Computed values

Crystal & Symmetry & Case & Method & Remark & E$_{form}$ [eV] \\
\hline
LiH3O2 & C2/m & neutral H vacancy (site 1 of 2), 48-atom cell, from the pure elements & LDA & doubtful: it includes the strain energy of another functional's geometry & 3.55 \\
cubic Nb$_{2}$VMo & Fm$\bar{3}$m & neutral Mo on the vanadium site ($\mathrm{Mo_{V}}$), 32-atom cell, from the pure elements & OFR2 & doubtful: it includes the strain energy of another functional's geometry & -0.45 \\
YbCu4Cd & F-43m & neutral Cd vacancy, 24-atom cell, from the pure elements & PET-OMat-S (machine-learned potential) & - & 1.73 \\
trigonal Mg$_{3}$Y$_{3}$Ag$_{2}$Zn & P31m & neutral Zn on the Ag site ($\mathrm{Zn_{Ag}}$), 27-atom cell, from the pure elements & GGA-PBEsol & - & 0.06 \\
LiBaBi & P4/nmm & neutral Li vacancy, 24-atom cell, from the pure elements & vdW-DF & doubtful: it includes the strain energy of another functional's geometry & 1.16 \\
trigonal SrCa$_{3}$Zn$_{8}$ & P3m1 & neutral vacant Zn site ($\mathrm{Va_{Zn}}$) (site 1 of 4), 36-atom cell, from the pure elements & r²SCAN & - & 1.64 \\
Y2PtN2 & I4/mmm & neutral N vacancy, 25-atom cell, from the pure elements & HSE & doubtful: it includes the strain energy of another functional's geometry & 2.22 \\
monoclinic BaMg$_{4}$In$_{8}$ & C2/m & neutral Mg self-interstitial ($\mathrm{Mg_{i}}$), 26-atom cell, from the pure elements & GGA-PBEsol & doubtful & 0.80 \\
monoclinic SnZrGe$_{2}$O$_{7}$ & C2 & neutral vacant O site ($\mathrm{Va_{O}}$) (site 3 of 4), 33-atom cell, from the pure elements & HSE & - & 3.78 \\
monoclinic IrGe$_{2}$ & C2/m & neutral vacant Ge site ($\mathrm{Va_{Ge}}$) (site 2 of 3), 36-atom cell, Ge-rich & SCAN+rVV10 & doubtful: it includes the strain energy of another functional's geometry & 2.10 \\
MoIr2Co & I4/mmm & neutral Ir-on-Mo antisite, 32-atom cell, from the pure elements & r²SCAN & - & 1.03 \\
NiZn6 & Cmcm & neutral Zn vacancy (next to 2 Ni and 7 Zn), 28-atom cell, Ni-rich & r²SCAN & - & 1.12 \\
monoclinic Mg$_{3}$GeSi$_{4}$N$_{8}$ & C2 & neutral Mg on the Si site ($\mathrm{Mg_{Si}}$) (site 2 of 3), 32-atom cell, from the pure elements & mBEEF & doubtful: it includes the strain energy of another functional's geometry & 0.20 \\
ScRu2Ga2 & P4/mbm & neutral Sc-on-Ga antisite, 30-atom cell, from the pure elements & r2SCAN+SOC & doubtful: it includes the strain energy of another functional's geometry & 0.54 \\
Hf4CuSi & P4/mcc & neutral Si vacancy, 24-atom cell, from the pure elements & HSE & doubtful: it includes the strain energy of another functional's geometry & 3.58 \\
MoCuAl10 & P-1 & neutral Al vacancy (next to 9 Al and 3 Cu), 36-atom cell, from the pure elements & r2SCAN+SOC & doubtful: it includes the strain energy of another functional's geometry & 0.22 \\